Simulation summary

The reaction N2H4(g) → NH2* + NH2* (dissociative adsorption; NH2 goes to the N atom and NH2 to the In atom) at two bonded surface atoms (bare In and bare N) on clean (10$\bar{1}$0) surface of InN (in-plane supercell area 1.61 nm²) was studied in r²SCAN+rVV10, where its new N-N bond length in the product equals 1.49 Å and its d(N-In) of the new bond, product equals 2.22 Å.